First-principles data

optB86b-vdW gives FeRh2In3 (P4/mmm) (remark: not the ground state) a magnetization M of 0.35 Bohr magnetons per atom.

DFT-r2SCAN predicts that La3Ni2Sn7 (Cmmm) (-2.4% uniaxial strain along [010], other dimensions held) has a mean density of states in a window of roughly ±0.4 eV centred on E_F of 0.391 states/eV per atom and an axial stress under uniaxial loading (tensile positive) of -3.583 GPa.

MACE-MPA-0 (machine-learned potential) predicts that Pd2NiPtGe2 (P-4m2) has a ΔH_f of -0.46 eV per atom.

PBEsol+DMFT gives FeNi5 (C2/m) a largest lasting magnetic moment of any d shell in the paramagnetic regime of 2.403 μ_B and a largest unscreened (instantaneous) d-shell local moment of 2.683 μ_B.